According to r2SCAN meta-GGA, wurtzite AlN with Si on 4.17% of the cation sites and C on 4.17% of the anion sites (fully relaxed, single Al₄₆Si₂C₂N₄₆ SQS, single domain) (remark: the same calculation in r2SCAN+rVV10 missed its lab check) has a 33 component of the piezoelectric strain tensor d of 4.9 pm/V, a 31 component of the piezoelectric strain tensor d of -2.0 pm/V, a 15 component of the piezoelectric strain tensor d of -2.3 pm/V and a d33,f of a substrate-clamped film along the c axis of 3.83 pm/V.

According to scalar-relativistic PBE0, the Si + Tl system (two neutral atoms in free space) (lowest-lying state found, central collision (b = 0), energy in the centre-of-mass frame) (remark: not checked against measurements; lacks spin-orbit coupling, which matters here) has a closest-approach distance at 1 eV of 1.946 Å, a closest-approach distance at 3 eV of 1.819 Å, a closest-approach distance at 10 eV of 1.599 Å, a closest-approach distance at 30 eV of 1.350 Å and a closest-approach distance at 100 eV of 1.068 Å.

According to PBEsol on r2SCAN+rVV10 geometries, a Wulff-shaped particle of brookite (Pbca) TiO2 (with water at a chemical potential of -1.5 eV from a free molecule's energy at 0 K, from bulk and surface energies alone) (remark: the same calculation in r2SCAN+rVV10 missed its lab check; probably wrong, as the bulk phases come out in the wrong order) has an equivalent sphere diameter above which it is more stable than the rutile (P42/mnm) phase (at that phase's density) of 3.0 nm.

According to GGA-PBEsol, Ni₃Sb [Pmmn, no. 59] (r²SCAN geometry, a < c < b setting) has a ballistic conductance per unit area across the (001) plane of 0.849 ×10¹⁵ S/m², a ballistic conductance per unit area across the (100) plane of 0.973 ×10¹⁵ S/m², a ballistic conductance per unit area across the (010) plane of 0.728 ×10¹⁵ S/m², a ballistic conductance per unit area across the (110) plane of 0.915 ×10¹⁵ S/m², a ballistic conductance per unit area across the (101) plane of 0.954 ×10¹⁵ S/m² and a ballistic conductance per unit area across the (011) plane of 0.785 ×10¹⁵ S/m².

At the r2SCAN+rVV10 level, a C atom (in C2H6N; bonded to 3 H and N; C-N 1.47 Å) of reacted Ta(NMe2)5 (split into C8H24N4Ta (on Mo and O) and C2H6N (on Mo)) on Mo(110), with half a layer of O in threefold hollows (2×1) (coverage 0.89 per nm²) (remark: other products may be lower) shows a distance from C to its nearest bonded H neighbour of 1.09 Å, a maximum bond distance r_max(C–H) of 1.10 Å and a height relative to the topmost heavy atom of the surface before adsorption of 1.8 Å.

According to r2SCAN+rVV10, a ruthenium adatom on silver (100) (remark: this method missed its lab check on barriers) has a ΔE_hop, easy direction of 0.761 eV and an exchange diffusion barrier with a surface atom of 0.508 eV.

According to ωB97M(2)//PBE0-D3(BJ), the gas-phase reaction Al(C2H5)2Br → AlH(C2H5)Br + C2H4 (remark: the same calculation in ωB97M-V missed its lab check on main-group barriers) has an activation enthalpy ΔH‡ at 298 K, one step of 143.5 kJ mol⁻¹.

According to r2SCAN meta-GGA, an interstitial B atom (Bᵢ) in 4H-SiC [P6₃mc, no. 186] (minimum-energy geometry along the jump path) (remark: a rival form or path lies close; not checked against measurements) has a lowest eigenvalue of the elastic dipole tensor in charge state +3, with the Fermi level at the VBM (positive for lattice expansion) of -6.5 eV, a second-largest principal value of the elastic dipole tensor P_ij at q = +3 with the Fermi level at the valence band edge (positive sign for expansion) of 7.3 eV and a largest principal value of the elastic dipole tensor in charge state +3 with the Fermi level at the VBM (positive for lattice expansion) of 7.3 eV.

According to r2SCAN meta-GGA, an O atom (bonded to 2 In and 1 Ga; 2.87 Å from the defect) at an O vacancy (charge +2; the missing O was bonded to 2 Ga and 2 Zn; nearest metals Ga at 2.1 Å, Zn at 2.2 Å, Zn at 2.3 Å, Ga at 2.3 Å and In at 3.4 Å) in amorphous InGaZnO₄ generated with a cooling rate of 3 K/ps (remark: such values missed their lab check; a learned potential made the glass) has a ¹⁷O QCC (C_Q) of 4.59 MHz and an asymmetry parameter of the nuclear quadrupole interaction of 0.32.

According to harmonic transition-state theory on rev-vdW-DF2, SiBr₃I* → SiBr₃* + I* on the Si-terminated (101̄1) surface of hexagonal MoSi₂ (remark: this method missed its lab check on barriers; the surface itself rearranges) has a log10 k_fwd (s⁻¹) at 200 °C of 10.6, a log10 k_fwd (s⁻¹) at 300 °C of 11.0, a log10 k_fwd (s⁻¹) at 400 °C of 11.2, a base-10 logarithm of the per-site reverse rate constant in s⁻¹ at 300 °C and unit coverages of 0.3 and a log10 of the fraction of gas-phase collisions with the surface that lead to reaction at 300 °C of -1.5.

According to LAK on r2SCAN geometries, a Zn atom (bonded to 5 O at 1.93 to 2.30 Å) in amorphous oxide with a metal composition of In:Ga:Zn = 2:2:1 (non-defective cell, melt-quench realization 8) (remark: such values missed their lab check; a learned potential made the glass) has a nuclear quadrupole coupling constant C_Q of ⁶⁷Zn of -27.2 MHz.

At the r2SCAN meta-GGA level, an extra F atom in amorphous WN (in one cell, at the highest saddle of the easiest endless path, with nearby atoms W 1.94, N 2.13, W 2.35 Å away, without zero-point energy) (remark: not checked against measurements; for H in metallic glasses such barriers are mostly above the measured ones; a learned potential made the glass) shows an activation energy Q_p for permeation from gaseous F₂ on a per-atom basis of -0.22 eV and an activation energy for diffusion of 2.63 eV.